Calculations on Ag$_3$Rh$_2$NpS$_6$ (C2/m) with HSE06 yield a theoretical VBM–CBM gap of 0.90 eV. Calculations on Sr3In3Ga (C2/m) with r²SCAN yield a Drude plasma energy ħΩ_p of 2.86 eV, a Fermi-surface rms average of v$_F$ of 5.25 ×10⁵ m/s, a ρ$_0$ × λ of 33.5 ×10⁻¹⁶ Ω m², a lowest free-carrier plasma energy of 1.03 eV, a largest principal value of ω$_p$ of 4.44 eV and a ρ × λ (best axis) of 14.1 ×10⁻¹⁶ Ω m². Calculations on YSc$_3$Pt$_4$ (P4/mmm) with r²SCAN yield an imaginary part of the interband dielectric function at 0.5 eV of 14, an imaginary part of the interband dielectric function at 0.75 eV of 4.7, an imaginary part of the interband dielectric function at 1 eV of 5.4, an imaginary part of the interband dielectric function at 1.25 eV of 11, an imaginary part of the interband dielectric function at 1.5 eV of 9.6 and an imaginary part of the interband dielectric function at 2 eV of 7.8. With r²SCAN, we obtain for Ta$_2$Pd$_5$Pt$_5$ (C2/m) a total DOS at the Fermi energy calculated with SOC of 0.48 per eV per atom.